First-principles data

When MnCoFe2 (P4/mmm) (+1.5% uniaxial strain along [001], other dimensions held) is calculated with DFT (PBEsol) (remark: doubtful), the strain energy is 2.137 meV/atom.
When C10H12N2O8S2 (P-1) (+1% biaxial strain in the (001) plane) is calculated with PET-OMat-S+D3(BJ) (machine-learned potential), the strain energy is 0.110 meV/atom and the average in-plane stress (tensile positive) is 0.126 GPa.